When Si<sub>2</sub>CGe (space group Pmm2) (uniaxial [010] strain of -0.75%) is calculated with PBEsol, the cell volume per atom is 15.3 A^3/atom. When ilmenite-type ZnSnO3 (space group R-3) is calculated with SevenNet-0 (machine-learned potential), the cell volume per atom is 11.9 A^3/atom. When MgCdHg2S4 (space group Pm) is calculated with MACE-MPA-0 (machine-learned potential), the cell volume per atom is 25.9 A^3/atom. When WTaC<sub>2</sub> (space group Pmm2) is calculated with HSE06, the cell volume per atom is 10.8 A^3/atom. We ran PET-MAD-S 1.6 (machine-learned potential) on Ag2ScGaSe2Te2 (space group C2) and found that its cell volume per atom is 29.1 A^3/atom. We ran HSE06 on Sr<sub>3</sub>In<sub>4</sub>O<sub>9</sub> (space group R3) and found that its cell volume per atom is 14.6 A^3/atom. We ran PBEsol on BeAg2GeO4 (space group I-4) and found that its cell volume per atom is 11.7 A^3/atom. When In<sub>5</sub>N<sub>4</sub>P (space group R3m) (under 20 GPa pressure) is calculated with r2SCAN-L, the cell volume per atom is 15.3 A^3/atom. When ordered CdS<sub>0.25</sub>Se<sub>0.5</sub>Te<sub>0.25</sub> (space group I-42m) is calculated with PBEsol, the cell volume per atom is 28.6 A^3/atom. When Y2SbSe (space group C2/m) is calculated with HSE06, the cell volume per atom is 26.6 A^3/atom. We ran N12 on BeCd<sub>3</sub>Te<sub>4</sub> (space group I-42m) and found that its cell volume per atom is 30.8 A^3/atom. When Pd<sub>2</sub>PtSn (space group P4/mmm) ((001) biaxial strain, ε = -1.5%) is calculated with r²SCAN, the cell volume per atom is 15.9 A^3/atom. We ran HISS on Co<sub>3</sub>Si (space group P6<sub>3</sub>/mmc) and found that its cell volume per atom is 9.8 A^3/atom. We ran TM on PbSiCSn (space group R3m) and found that its cell volume per atom is 21.6 A^3/atom. We ran BEEF-vdW on Nb<sub>6</sub>Al<sub>2</sub>InC<sub>3</sub> (space group Cm) and found that its cell volume per atom is 15.1 A^3/atom. We ran GFN1-xTB (tight binding) on Sn<sub>5</sub>Si<sub>2</sub>C (space group P3m1) and found that its cell volume per atom is 25.4 A^3/atom.